DFT results

We ran SCAN0 on ordered MgPbP₁.₅As₀.₅ (space group C2, No. 5) and found that its atomic volume is 26.3 Å3/atom.
When ordered ScCo₂Sn₀.₅Ge₀.₅ (space group P4/nmm, No. 129) is calculated with r²SCAN+rVV10, the N(E) within ~0.4 eV of EF is 0.459 states/eV per atom, the spin polarization ratio near the Fermi energy is 25.94 % and the highest spin moment of any atom is 0.940 μ_B.
We ran PBEsol on Ni₇PdPtMn₃ (space group Pmmm, No. 47) and found that its longest Pd bond length in the first coordination shell is 2.648 Å.
We ran r2SCAN on BiInNi₂ (space group P4mm, No. 99) and found that its N(E) within ~0.2 eV of EF is 0.434 states/eV per atom, its average vF is 5.265 10⁵ m/s, its elastic constant C11 is 102.2 GPa, its elastic constant C12 is 85.38 GPa, its elastic constant C13 is 88.00 GPa and its elastic constant C33 is 162.1 GPa.